DFT results

At the CCSD(T)//ωB97X-D3(BJ) level, the gas-phase dissociation BaS → Ba + S (remark: not checked against measurements) shows a bond dissociation energy (BDE) at 0 K of 4.23 eV.

At the B2GP-PLYP-D3(BJ)//ωB97X-D3(BJ) level, the gas-phase dissociation GaMeCl2 → GaCl2 + CH3 (remark: not checked against measurements) shows a bond dissociation energy (BDE) at 0 K of 3.17 eV.

According to PBE0-D3(BJ)//ωB97X-D3(BJ), the gas-phase dissociation BH3(NCMe) → BH3 + MeCN (NCMe: acetonitrile) (remark: not checked against measurements) has a bond dissociation energy (BDE) at 0 K of 1.05 eV.

At the r²SCAN-D4//ωB97X-D3(BJ) level, the gas-phase dissociation HfBr(NMe2)3 → HfBr(NMe2)2 + NMe2 (remark: not checked against measurements) shows a bond dissociation energy (BDE) at 0 K of 3.99 eV.

At the r²SCAN-D4//ωB97X-D3(BJ) level, the gas-phase dissociation GaMe(OtBu) → Ga(OtBu) + CH3 (remark: not checked against measurements) shows a bond dissociation energy (BDE) at 0 K of 0.92 eV.

According to ωB97M-V//ωB97X-D3(BJ), the gas-phase dissociation Hdmae → (CH3)2NCHCH2OH + H (parent molecule: 2-dimethylaminoethanol) (remark: not checked against measurements) has a bond dissociation energy (BDE) at 0 K of 3.85 eV.

According to B2GP-PLYP-D3(BJ)//ωB97X-D3(BJ), the gas-phase dissociation Me2SO → CH3S(O)CH2 + H (parent molecule: dimethyl sulfoxide) (remark: not checked against measurements) has a bond dissociation energy (BDE) at 0 K of 4.24 eV.

At the r²SCAN-D4//ωB97X-D3(BJ) level, the gas-phase dissociation SiHCl2 → SiCl2 + H (remark: not checked against measurements) shows a bond dissociation energy (BDE) at 0 K of 2.21 eV.

At the PBE0-D3(BJ)//ωB97X-D3(BJ) level, the unimolecular gas-phase decomposition of RuH(CO)₄ to RuH(CO)₃ + CO (remark: not checked against measurements) shows a bond dissociation energy (BDE) at 0 K of 1.53 eV.

At the r²SCAN-D4//ωB97X-D3(BJ) level, the gas-phase dissociation GaMe(NMe2)2 → Ga(NMe2)2 + CH3 (remark: not checked against measurements) shows a bond dissociation energy (BDE) at 0 K of 2.98 eV.

At the CCSD(T)//ωB97X-D3(BJ) level, the gas-phase dissociation 1,3-C4H6 → C2H3 + C2H3 (parent molecule: 1,3-butadiene) (remark: not checked against measurements) shows a bond dissociation energy (BDE) at 0 K of 4.90 eV.

According to PBE0-D3(BJ)//ωB97X-D3(BJ), the fragmentation of CoO into cobalt and oxygen atoms in the vapor phase (remark: not checked against measurements) has a bond dissociation energy (BDE) at 0 K of 3.90 eV.

According to CCSD(T)//ωB97X-D3(BJ), the fragmentation of CoS into cobalt and sulfur atoms in the vapor phase (remark: not checked against measurements) has a bond dissociation energy (BDE) at 0 K of 3.82 eV.

According to r²SCAN-D4//ωB97X-D3(BJ), the vapor-phase elimination of atomic H from IrH₃ to give IrH₂ (remark: not checked against measurements) has a bond dissociation energy (BDE) at 0 K of 3.20 eV.

At the ωB97M-V//ωB97X-D3(BJ) level, the vapor-phase elimination of atomic F from RhF(CO)₃ to give Rh(CO)₃ (remark: not checked against measurements) shows a bond dissociation energy (BDE) at 0 K of 4.32 eV.

At the r²SCAN-D4//ωB97X-D3(BJ) level, the unimolecular gas-phase decomposition of MoCl(CO)₃ to MoCl(CO)₂ + CO (remark: not checked against measurements; a ground state's spin is unsure) shows a bond dissociation energy (BDE) at 0 K of 2.15 eV.

According to B2GP-PLYP-D3(BJ)//ωB97X-D3(BJ), the vapor-phase elimination of atomic H from GaH₂(OH) to give GaH(OH) (remark: not checked against measurements) has a bond dissociation energy (BDE) at 0 K of 3.28 eV.

According to r²SCAN-D4//ωB97X-D3(BJ), the gas-phase dissociation SiH2(OEt)2 → SiH(OEt)2 + H (remark: not checked against measurements) has a bond dissociation energy (BDE) at 0 K of 3.82 eV.

According to CCSD(T)//ωB97X-D3(BJ), the gas-phase dissociation ZrHCl2 → ZrHCl + Cl (remark: not checked against measurements) has a bond dissociation energy (BDE) at 0 K of 5.39 eV.

At the B2GP-PLYP-D3(BJ)//ωB97X-D3(BJ) level, the gas-phase dissociation Hguan → (CH3)2NC(NH)NCH(CH3)2 + iPr (parent molecule: N,N'-diisopropyl-N'',N''-dimethylguanidine) (remark: not checked against measurements) shows a bond dissociation energy (BDE) at 0 K of 3.33 eV.

According to CCSD(T)//ωB97X-D3(BJ), the vapor-phase elimination of atomic H from CHFClBr to give CFClBr (remark: not checked against measurements) has a bond dissociation energy (BDE) at 0 K of 4.13 eV.

At the ωB97M-V//ωB97X-D3(BJ) level, the gas-phase dissociation SeH(NEtMe) → Se(NEtMe) + H (remark: not checked against measurements) shows a bond dissociation energy (BDE) at 0 K of 2.71 eV.

At the ωB97M-V//ωB97X-D3(BJ) level, the vapor-phase elimination of atomic Cl from ZnCl(NiPr₂) to give Zn(NiPr₂) (remark: not checked against measurements) shows a bond dissociation energy (BDE) at 0 K of 4.70 eV.

At the PBE0-D3(BJ)//ωB97X-D3(BJ) level, the unimolecular gas-phase decomposition of FeI₂(CO)₃ to FeI₂(CO)₂ + CO (remark: not checked against measurements; a ground state's spin is unsure) shows a bond dissociation energy (BDE) at 0 K of 0.44 eV.